Task: estimate the DFT-PBE result for ZrWN2 (R-3m, rhombohedral).
Answer: electronic DOS in a window of about ±0.2 eV centered on the Fermi energy 0.469 states/eV per atom and average Fermi velocity 6.097 10⁵ m/s

Task: estimate the DFT-PBEsol result for CoCu (P-6m2) (-0.8% biaxial strain in the (11-20) plane).
Answer: average volume per atom 10.8 Å³ per atom